PBEsol run on Hf0.5Zr0.5O2 in the polar orthorhombic (Pca2₁) phase with anion-site N (3.12%) and compensating vacancies on 1.56% of the O sites, (111) film at +2% biaxial strain, one quasi-random Hf16Zr16O61N2 cell (remark: not checked against measurements) finished: a-axis lattice constant = 5.293 Å, cell parameter b = 5.078 Å, cell length c = 5.101 Å
PBEsol run on layered hexagonal (held flat) Al0.75Sc0.25N with Ca on 8.33% of the cation sites and Hf on 8.33% of the cation sites, stress-free, one quasi-random Al28Sc12Hf4Ca4N48 cell (remark: not checked against measurements) finished: a-axis lattice constant = 3.494 Å, cell length c = 4.353 Å
r²SCAN+rVV10 run on non-centrosymmetric orthorhombic Pca21 HfO2 with S on 1.56% of the anion positions, stress-free, Hf32O63S cell (remark: not checked against measurements) finished: a-axis lattice constant = 5.248 Å, cell parameter b = 5.037 Å, cell length c = 5.051 Å
PBEsol run on Zn-Ti co-doped h-BN-like AlN (16.7% Zn, 16.7% Ti of cation sites), constrained to be planar, clamped to the wurtzite phase's (0001) plane at -1% biaxial strain, one quasi-random Al32Zn8Ti8N48 cell (remark: not checked against measurements) finished: a-axis lattice constant = 3.136 Å, cell length c = 4.563 Å
PBEsol run on polar orthorhombic (Pca21) Hf0.5Zr0.5O2 with Ba on 6.25% of the cation sites and compensating vacancies on 3.12% of the O sites, (111) film at 0% biaxial strain, one quasi-random Hf15Zr15Ba2O62 cell (remark: not checked against measurements) finished: a-axis lattice constant = 5.286 Å, cell parameter b = 5.033 Å, cell length c = 5.113 Å
PBEsol run on Sr/W co-substituted Pca2₁ HfO2 (Sr on 3.12% of cation sites, W on 3.12% of cation sites), stress-free, one quasi-random Hf30SrWO64 cell (remark: not checked against measurements) finished: a-axis lattice constant = 5.241 Å, cell parameter b = 5.032 Å, cell length c = 5.059 Å
r²SCAN+rVV10 run on polar orthorhombic (Pca21) ZrO2 with N on 3.12% of the anion sites and Cl on 3.12% of the anion sites, stress-free, Zr32O60N2Cl2 cell (remark: not checked against measurements) finished: a-axis lattice constant = 5.303 Å, cell parameter b = 5.097 Å, cell length c = 5.113 Å
r²SCAN+rVV10 run on zinc blende AlN with Sr on 12.5% of the cation sites and Ge on 12.5% of the cation sites, stress-free, one quasi-random Al36Sr6Ge6N48 cell (remark: not checked against measurements) finished: a-axis lattice constant = 4.512 Å
r²SCAN run on Mg-Hf co-doped h-BN-like AlN (8.33% Mg, 8.33% Hf of cation sites), constrained to be planar, clamped to the wurtzite phase's (0001) plane at 0% biaxial strain, one quasi-random Al40Mg4Hf4N48 cell (remark: not checked against measurements) finished: a-axis lattice constant = 3.175 Å, cell length c = 4.488 Å
r²SCAN run on wurtzite ZnO with Cd on 8.33% of the cation sites, (0001) film at 0% biaxial strain, one quasi-random Zn44Cd4O48 cell (remark: not checked against measurements) finished: a-axis lattice constant = 3.267 Å, cell length c = 5.250 Å
PBEsol run on zinc blende Al0.75Sc0.25N with Mg on 4.17% of the cation sites and Si on 4.17% of the cation sites, stress-free, one quasi-random Al32Sc12Si2Mg2N48 cell (remark: not checked against measurements) finished: a-axis lattice constant = 4.498 Å
r²SCAN+rVV10 run on polar orthorhombic (Pca21) ZrO2 with V on 6.25% of the cation sites and N on 3.12% of the anion sites, stress-free, one quasi-random Zr30V2O62N2 cell (remark: not checked against measurements) finished: a-axis lattice constant = 5.287 Å, cell parameter b = 5.044 Å, cell length c = 5.073 Å
r²SCAN run on zb-ZnO:Na,Ga with Na on 16.7% and Ga on 16.7% of cation sites, stress-free, one quasi-random Zn32Na8Ga8O48 cell (remark: not checked against measurements) finished: a-axis lattice constant = 4.607 Å
LDA run on (Li, Ti)-codoped GaN in the rocksalt structure (8.33% and 16.7% of cation sites, respectively), stress-free, one quasi-random Ga36Ti8Li4N48 cell (remark: not checked against measurements) finished: a-axis lattice constant = 4.191 Å
r²SCAN run on Pr-substituted polar orthorhombic Hf0.5Zr0.5O2 with Pr on 18.8% of cation sites and 4.69% of the O sites vacant to compensate it, stress-free, one quasi-random Hf13Zr13Pr6O61 cell (remark: not checked against measurements; the polar phase is strongly distorted) finished: a-axis lattice constant = 5.281 Å, cell parameter b = 5.167 Å, cell length c = 5.196 Å
r²SCAN run on Ga-Y co-doped h-BN-like AlN (8.33% Ga, 8.33% Y of cation sites), constrained to be planar, stress-free, one quasi-random Al40Ga4Y4N48 cell (remark: not checked against measurements) finished: a-axis lattice constant = 3.359 Å, cell length c = 4.278 Å